Computed values

Calculations on F substituting for O (site 2 of 2) in GeSiO4 [C2221] (1 in 16) with DFT-PBE yield a total magnetization of the cell of 1 μB and a largest atomic spin magnetic moment of 0.359 μB.
Calculations on the zinc-blende AlP (110) surface [F-43m] (t_film = 9.7 Å) with PET-MAD-S 1.6 (machine-learned potential) yield a surface energy per unit area of 1.00 J m⁻².
Calculations on a sheet of TaMoSe4 [Cm] (1 layer) with DFT-r2SCAN yield a workfunction of 5.58 eV.
Calculations on the hexagonal-diamond Ge (11-20) surface [P63/mmc] (H-terminated 10.0 Å slab) with DFT-r2SCAN yield a distance between the slab's top and bottom atomic planes, not counting H of 7.910 Å and a shortest distance between non-H atoms of 2.432 Å.
Calculations on the trigonal PdCo2 (11-20) surface [P-3m1] (t_film = 5.1 Å) with DFT (LDA) yield a workfunction of 4.86 eV.
With DFT-PBEsol, we obtain for the (10-10) surface of NaSnSb [P63mc] (7.5 Å film) a mean nearest-neighbour distance of 2.990 Å, a height difference between the highest and lowest nuclei in the film of 5.532 Å and a min. internuclear distance of 2.901 Å.
With PBE+D3(BJ), we obtain for a two-dimensional crystal of rhombohedral Bi2MnTe4 [R-3m] (layer count 2) an IP of 4.56 eV.
With DFT-r2SCAN, we obtain for the monoclinic InScN2 (010) surface [C2/m] (t_film = 8.1 Å) an IP of 4.25 eV.
Calculations on monoclinic Mg5CdTe6 [C2] with DFT (LDA) yield a lattice parameter along the a axis of 7.216 Å, a lattice parameter b of 4.213 Å and a unit-cell parameter c of 20.43 Å.
Calculations on the trigonal In3P2As (11-20) surface [P3m1] (t_film = 4.2 Å) with DFT (LDA) yield a mean nearest-neighbour distance of 2.484 Å, a height difference between the highest and lowest nuclei in the film of 2.797 Å and a min. internuclear distance of 2.462 Å.
With r2SCANh, we obtain for monoclinic Cd4SrBaP4 [C2/m] (remark: doubtful: it includes the strain energy of another functional's geometry) an enthalpy of mixing ΔH_mix from the P-3m1 end members BaCd2P2 and SrCd2P2 of 5.542 meV atom⁻¹.
Calculations on orthorhombic SnZnPb6Se3Te5 [Amm2] with SevenNet-0 (machine-learned potential) yield a formation enthalpy of -0.43 eV/atom.
With DFT-PBEsol, we obtain for SnGeSSe [Pmc21] a B0 of 39 GPa.
Calculations on the cubic Co (110) surface [Fm-3m] (t_film = 7.5 Å) with DFT-PBEsol yield a net magnetization of 1.70 Bohr magnetons per atom.
With DFT-PBE, we obtain for the orthorhombic VMnO4 (100) surface [Pmn21] (t_film = 8.6 Å) a net magnetization of 0.67 Bohr magnetons per atom.
Calculations on a (11-20) slab of Ga2PSb (≈8-Å-thick layer, film plane {110} in the underlying cubic frame, outermost Sb exchanged for As) with DFT-HSE06 yield a calculated smallest valence-to-conduction band gap at the same k-point of 1.859 eV.